Computed values

1. otherwise bare Ge(001)-2×1 with one C atom paired with the first atom in its dimer, reaction Cl* + H* → HCl(g) (recombinative desorption) at neighbouring atoms of two dimers in one row (Ge-Cl and Ge-H), 2.56 nm² supercell: transition-state theory on HSE06-D3(BJ)//r2SCAN+rVV10 (remark: r2SCAN+rVV10 missed its lab check on barriers) log10 of k in 1/s for the activated step at a temperature of 300 °C -0.9, log10 of k in 1/s for the activated step at a temperature of 400 °C 1.2, log10 of k in 1/s for the activated step at a temperature of 500 °C 2.7
2. SiHMe3 adsorbed on bare MgO(100), coverage 0.71 per nm², intact: ωB97M-V//r2SCAN+rVV10 (remark: not checked against measurements) ΔE_ads (negative means binding) -0.51 eV
3. Nb (Im-3m, no. 229), P substituting for Nb at the (112) coherent twin boundary, after a lateral shift from the ideal structure: r2SCAN (remark: not checked against measurements; the reference site may not be converged) segregation energy at the site closest to the fault plane (negative = bound) -0.227 eV, E_seg at the most stable site near the fault, negative for binding -0.271 eV
4. diffusion of the Si self-interstitial along the (113) twin boundary in C54 TiSi2, with a the shortest axis and c the longest: RPBE (remark: not checked against measurements; may depend on the cell's width) diffusion barrier along [1-10] 0.51 eV, migration barrier in the plane, perpendicular to [1-10] 0.51 eV, minimum migration barrier over directions, relative to the bulk value 0.43 eV, migration barrier in the easiest direction minus the bulk's, plus the segregation energy -1.36 eV
5. Sn_Ga + H near the interface of amorphous Al2O3 on amorphous InGa3Zn2O8, z = 6.3 Å into amorphous InGa3Zn2O8, with z = 0 at interface 1: r2SCAN (remark: one site in one model; shallow levels aren't counted; includes a wider rearrangement of the stack; its depth differs with its charge) q for E_VBM ≤ EF ≤ E_CBM in a-InGa3Zn2O8 2 e
6. Al replacing Hf in the Ti3AlC(001) / a-HfO2 / Ti3AlC(001) stack, N = 7.2×10¹³ cm⁻², 2.9 Å from the electrode's outermost plane at interface 1, site with 1 Al and 5 O bonds: r2SCAN (remark: one site in one model; includes a wider rearrangement of the stack; another form of the defect shifts it differently; the oxide holds a little charge at the Fermi level; only its sign was checked against measurements) electron barrier shift (positive for an increase in effective work function) -0.20 eV
7. a-InGaZnO (In:Ga:Zn = 2:1:2), Zn atom (bonded to 4 O; 2.73 Å from the defect) at interstitial H (charge +1; as a hydroxyl; nearest metals In at 2.5 Å, Zn at 2.7 Å, In at 2.8 Å, Ga at 2.9 Å and In at 3.1 Å): HSE06 on r2SCAN geometries (remark: such values missed their lab check; a learned potential made the glass) ⁶⁷Zn quadrupole coupling constant (C_Q) -24.1 MHz
8. otherwise H-terminated 4H-SiC(000-1) with bilayer steps, reaction SiH4(g) → SiH3* + H* (dissociative adsorption; SiH3 goes to the C atom and H to the Si atom) at an atom of a step's edge and a top atom bonded to it (bare Si and bare C), 2.62 nm² supercell: rev-vdW-DF2//r2SCAN+rVV10 (remark: not checked against measurements) ΔE_ads before reaction (negative if bound) -0.33 eV, energy of the product relative to the separated reactants -2.94 eV
9. FeSi-type RuSi, oxygen on the silicon site: r2SCAN with HSE06 band edges (remark: a further charge may be stable; this method missed its lab check) stable dopant charge state q (the only one) 0.00 e
10. charge-compensated B-doped HfO2, space group Pbcn (No. 60), 6.25% cation-site doping, 1.56% of O sites vacant, cell and ions relaxed to zero stress, single Hf30B2O63 SQS cell: r2SCAN (remark: not checked against measurements) energy relative to the polar orthorhombic Pca2_1 phase 65.5 meV per formula unit
11. Ga(SiH3)⁻ formation through loss of neutral SiH3 in DEA to gaseous Ga(SiH3)2: PBE0-D3(BJ)//ωB97X-D3(BJ) (remark: not checked against measurements) thermochemical threshold at 0 K 0.82 eV
12. second transition state in the aqueous cleavage of the Si-O bond of Si(OSiH3)(OH)2-OSiH3 (a cluster model of SiO2) by HF with HCl, 3 further explicit waters, etchant at 1 mol/L, its parts already together, associative path; at this point: H transfer: B3LYP-D4/C-PCM Si–O_LG distance (LG: leaving group) 1.803 Å, absolute value of the imaginary frequency 467 cm-1
13. Cl⁻ + SiHF⁺ ion-pair channel of gas-phase SiHFCl under electron impact: CCSD(T)//ωB97X-D3(BJ) (remark: not checked against measurements) thermochemical threshold at 0 K 9.29 eV
14. CHCCHCC on the Sc/Si-terminated ScSi(010) surface (c < a < b setting): rev-vdW-DF2 (remark: this method missed its lab check) ΔEf [CH4(g)/H2(g) reference] 7.13 eV
15. zinc-blende GaAs, interstitial potassium atom: DD-RSH-CAM + a hydrogenic model with r2SCAN's band mass (remark: a lower state may be missing; spin-orbit coupling matters here, and is left out; this method missed its lab check) ε(+1/0) − Ev 1.57 eV, Ec − ε(+1/0) 0.00 eV
16. Ca–Rh pair (neutral atoms, isolated), lowest-energy electronic solution found: scalar-relativistic r2SCAN excitation energy from the lowest to the next electron configuration found at 2 Å 0.33 eV